amorphous In-Ga-Zn oxide (In:Ga:Zn = 5:1:6), O atom (bonded to 2 In and 1 Zn; to 2 In and 2 Zn without the defect; 1.68 Å from the defect) at interstitial H (charge +1; as a hydroxyl; nearest metals Zn at 2.4 Å, In at 2.5 Å, In at 2.6 Å, In at 2.7 Å and In at 3.0 Å) / LAK on r²SCAN geometries (remark: such values missed their lab check; a learned potential made the glass; the structure isn't a minimum in HSE06) / C_Q (e²qQ/h) of ¹⁷O 2.29 MHz
amorphous ternary oxide containing indium and gallium in a mole ratio of 2 to 1, O atom (bonded to 2 In and 1 Ga at 1.88 to 2.24 Å), non-defective cell, melt-quench realization 6 / DFT (r2SCAN) (remark: such values missed their lab check; a learned potential made the glass) / C_Q (e²qQ/h) of ¹⁷O 4.42 MHz / electric-field-gradient (EFG) asymmetry η 0.81
amorphous In-Ga-Zn-O (In:Ga:Zn = 2:1:3), O atom (bonded to 1 In and 3 Zn; 3.58 Å from the defect) at interstitial H (charge +1; as a hydroxyl; nearest metals Zn at 2.4 Å, Zn at 2.5 Å, Zn at 2.6 Å, Ga at 2.9 Å and Zn at 3.2 Å) / LAK on r²SCAN geometries (remark: such values missed their lab check; a learned potential made the glass; includes a lasting rearrangement of the glass) / C_Q (e²qQ/h) of ¹⁷O -1.79 MHz
amorphous In2O3, O atom (bonded to 3 In; 3.39 Å from the defect) at interstitial H (charge -1; as H on metal; nearest metals In at 1.7 Å, In at 2.2 Å, In at 2.6 Å, In at 2.8 Å and In at 2.9 Å) / LAK on r²SCAN geometries (remark: such values missed their lab check; a learned potential made the glass; usually not the lowest form at this charge) / C_Q (e²qQ/h) of ¹⁷O 6.09 MHz
amorphous In-Ga-Zn-O (In:Ga:Zn = 2:3:1), O atom (bonded to 2 In and 2 Ga at 1.91 to 2.26 Å), non-defective cell, melt-quench realization 4 / DFT (r2SCAN) (remark: such values missed their lab check; a learned potential made the glass) / C_Q (e²qQ/h) of ¹⁷O 2.65 MHz / electric-field-gradient (EFG) asymmetry η 0.25
amorphous Ga2O3 (a-Ga2O3), O atom (bonded to 3 Ga at 1.84 to 1.90 Å) (the lower in coupling of 2 such), non-defective cell, melt-quench realization 6 / DFT (r2SCAN) (remark: such values missed their lab check; a learned potential made the glass) / C_Q (e²qQ/h) of ¹⁷O 4.65 MHz / electric-field-gradient (EFG) asymmetry η 0.10
amorphous ternary oxide containing gallium and zinc in a mole ratio of 1 to 1, O atom (bonded to 1 Ga and 2 Zn; 3.90 Å from the defect) at interstitial H (charge +1; as a hydroxyl; nearest metals Zn at 2.3 Å, Zn at 2.4 Å, Zn at 2.4 Å, Zn at 2.6 Å and Ga at 3.6 Å) / LAK on r²SCAN geometries (remark: such values missed their lab check; a learned potential made the glass) / C_Q (e²qQ/h) of ¹⁷O 4.40 MHz
amorphous ternary oxide containing indium and gallium in a mole ratio of 1 to 5, O atom (bonded to 3 Ga; 3.09 Å from the defect) at interstitial H (charge -1; as a hydroxyl; nearest metals Ga at 2.3 Å, Ga at 2.5 Å, Ga at 2.6 Å, Ga at 2.7 Å and Ga at 2.9 Å) / HSE06 on r²SCAN geometries (remark: such values missed their lab check; a learned potential made the glass; metals trap two of the electrons, and in HSE06 such forms are almost never as stable as charge +1; includes a lasting rearrangement of the glass) / C_Q (e²qQ/h) of ¹⁷O 4.75 MHz